Computed values

non-crystalline SiO2 carrying 4.1 OH per nm² of surface, surface O atom (bonded to H and Si, and to Hf of the adsorbate; 0.4 Å below the adsorbate-free surface's top heavy atom) beside intact adsorbed HfF4, coverage 0.69 per nm² by PBEsol ΔSCF on r2SCAN+rVV10 geometries (remark: its lab check passed, but had no case like this; one small patch, and a learned potential made the glass; the surface is metastable, as it has a lower form) → O 1s binding energy (referenced to the vacuum level of the adsorbate-free surface, calibrated to one measured line) 539.61 eV, O 1s core-level shift with respect to the substrate line 1.45 eV
gaseous TiCl2Br⁻, anion of: bromodichlorotitanium by ωB97M-V//ωB97X-D3(BJ) → multiplicity of the most stable spin state 3
the gas-phase dissociative ionization e⁻ + C6F14 → n-C4F9 + C2F5⁺ + 2 e⁻, parent molecule: perfluorohexane by PBE0-D3(BJ)//ωB97X-D3(BJ) → thermochemical threshold at 0 K 12.65 eV
BN (F-43m, #216), Y solute atom at an B lattice site, coherent TB on (111),, a rotation twin, charge 0 by r2SCAN → Bader charge of Y at the site nearest the fault plane 1.90 e, shortest interatomic distance from Y at the site adjacent to the fault plane (closest site) 1.965 angstrom, net atomic charge of Y from Bader analysis, far from the fault 1.89 e, nearest-neighbor distance of Y far from the fault 1.97 angstrom, relaxation volume far from the fault 18.3 Å³
the reactant complex of the gas-phase ligand exchange Rh(acac)3 + AlH3 → RhH(acac)2 + AlH2(acac), singlet; acac: acetylacetonate by ωB97X-D3(BJ) → S − ΣS(free reactants) at 298 K, 1 bar -147.3 J/(mol K), net charge of the first reactant fragment from Hirshfeld population analysis 0.35 e
Er-doped m-ZrO2 (P21/c), 18.8 cat% Er, with 4.69% compensating O vacancies, stress-free, one quasi-random Zr26Er6O61 cell by r2SCAN (remark: not checked against measurements) → direction-averaged optical permittivity 4.60
a-InGaZnO (In:Ga:Zn = 1:4:1), In atom (neighbours O at 2.07, 2.12, 2.14, 2.14 and 2.14 Å; nearest metal Ga at 3.29 Å; 4.64 Å from the defect) at an O vacancy (charge +1; the missing O was bonded to 3 Ga; nearest metals Ga at 1.6 Å, Ga at 1.8 Å, Ga at 2.4 Å, Ga at 3.6 Å and Ga at 3.7 Å) by LAK on r2SCAN geometries (remark: not checked against measurements; a learned potential made the glass; the isotropic part lacks core polarization; this form is never the stable one in HSE06) → A_iso(¹¹⁵In) 56.5 MHz, smallest-magnitude principal value of the ¹¹⁵In hyperfine tensor 53.3 MHz, intermediate-magnitude principal value of the ¹¹⁵In hyperfine tensor 53.9 MHz, ¹¹⁵In hyperfine interaction along the principal axis of strongest coupling 62.3 MHz
fluorinated β-Ga2O3 (010) surface with an F coverage of 11.6 nm⁻², ligand transfer F* + HCOOH → HCOO* + HF, which hands HCOO to a top Ga atom (originally bonded to 3 F and 2 O), 1.37 nm² cell by HSE06-D3(BJ)//r2SCAN+rVV10 (remark: r2SCAN+rVV10 missed its lab check on barriers; a lower path may exist; the barrier may be largely the molecule's release from another site; the saddle may be that of another motion; the surface is metastable, as it has a lower form) → energy barrier from the adsorbed state 1.09 eV, transition state energy with respect to the separated reactants -0.42 eV, Ea,rev (from the adsorbed products) 1.04 eV
zincblende Ge0.5Si0.5, Ca_Si, ordered model, neutral, Ca relaxed off the site, 1e20 defects/cm³ by HSE06 (partly with r2SCAN force constants) + T-matrix and Boltzmann transport (remark: the same calculation in r2SCAN missed its lab check; rough, as its electronic state depends on the k-points; the real, disordered material conducts heat much less well; rough, as it relaxed to another structure than r2SCAN's; that move may be an artifact of one k-point; rough, as its distortion may be an artifact of one k-point) → mean inverse phonon lifetime at 0.5 THz from defect-induced force-constant changes alone 0.25 ns⁻¹, mean inverse phonon lifetime at 1 THz from defect-induced force-constant changes alone 5.7 ns⁻¹, mean inverse phonon lifetime at 1.5 THz from defect-induced force-constant changes alone 91 ns⁻¹, mean inverse phonon lifetime at 2 THz from defect-induced force-constant changes alone 210 ns⁻¹, mean inverse phonon lifetime at 3 THz from defect-induced force-constant changes alone 170 ns⁻¹, mean inverse phonon lifetime at 4 THz from defect-induced force-constant changes alone 120 ns⁻¹
a shorted capacitor of polar (Pca21) Hf0.5Zr0.5O2 (111) between Ru(0001) electrodes, 6 cation planes thick, ordered alloy, hcp Ru strained to fit the film, abrupt single-domain model, polarization counted from cubic fluorite, with 1/4 O removed for each outermost cation at its top interface, polarized away from the top interface by TASK on r2SCAN+rVV10 geometries (remark: not checked against measurements) → out-of-plane E-field in the film (negative if depolarizing) 2.6 MV/cm
diamond cubic Si (Fd-3m), In on Si's site next to S on Si's site, charge +1, atom: S with 3 Si at 2.35 to 2.36 Å and 1 In at 2.73 Å, part of the defect by r2SCAN ΔSCF (remark: such values missed their lab check, which had only other elements; one k-point can split like atoms by about 0.3 eV; less sure, as charge may have moved towards the hole) → S 2p BE shift referenced to the sulfur-on-silicon defect with charge 0 0.84 eV, S 2p XPS shift due to final-state effects (referenced to sulfur substituting for silicon in the 0 charge state) 0.27 eV
a-InGaZnO (In:Ga:Zn = 1:3:2) with one O atom replaced by F, at an O site originally bonded to Ga at 1.84 Å, Zn at 1.98 Å, Ga at 2.01 Å, Zn at 2.16 Å by DD-PBE0 (remark: a learned potential made the glass; not checked against measurements; one site in one model) → (-/+) thermodynamic transition level below the conduction band edge -0.08 eV